Calculations on a surface Hf atom (bonded to 6 O, and to O of the adsorbate; 3.3 Å below the adsorbate-free surface's top heavy atom) beside intact adsorbed Co(CO)3(NO) on amorphous HfO2 with 6.7 OH per nm² (coverage 0.84 per nm²) with r²SCAN ΔSCF on r²SCAN+rVV10 geometries (remark: its lab check passed, but had no case like this; one small patch, and a learned potential made the glass; less sure, as electrons probably drifted into a level that the hole pulls down; less sure for a transition metal in a compound) yield a Hf 4f7/2 CLS relative to the substrate component of 0.31 eV and a final-state contribution to the Hf 4f7/2 core-level shift relative to the substrate peak of 0.10 eV.

Calculations on a Hf atom (bonded to H and 4 Cl) of intact adsorbed HfCl4 on β-Si3N4(0001) with 6.0 Si-H and 6.0 NH per nm² (adsorbed at a surface density of 0.67 × 10¹⁴ per cm²) with r²SCAN ΔSCF on r²SCAN+rVV10 geometries (remark: not checked against measurements; less sure, as electrons probably drifted into a level that the hole pulls down; less sure for a transition metal in a compound) yield a Hf 4f7/2 BE shift from Hf with 4 bonded Cl neighbors in HfCl₄ vapor of -1.61 eV and a final-state contribution to the Hf 4f7/2 core-level shift relative to Hf bonded to 4 Cl in gas-phase HfCl₄ of -1.13 eV.